Simulation summary

WC-type ZrS (P-6m2) by DFT-LDA -> bulk modulus B 163 GPa
MoNiSi (F-43m, #216), on the lattice of NbNiSi by GGA-PBEsol -> bulk modulus B 165 GPa
Hf<sub>3</sub>SSe<sub>5</sub> (P3m1, #156) by PBE+D3(BJ) -> bulk modulus B 38 GPa
rock-salt cadmium(II) telluride by GGA-PBE -> bulk modulus B 47 GPa [expt.: bulk modulus 68.7 GPa (6-coordinate, high-pressure phase)]
Pd<sub>3</sub>Hg (Pm-3m, #221) by GGA-PBEsol -> bulk modulus B 175 GPa
InGa2PAs2 (Imm2) by GFN1-xTB (tight binding) -> bulk modulus B 65 GPa
Ba2ZrSnO6 (P4/mmm) by GGA-PBE -> bulk modulus B 142 GPa
wurtzite ZnO (P63mc) by GGA-PBEsol -> bulk modulus B 146 GPa [expt.: bulk modulus 138.9 GPa (zincite, polycrystal, 298 K, isothermal, 99% dense, ultrasonic interferometry)]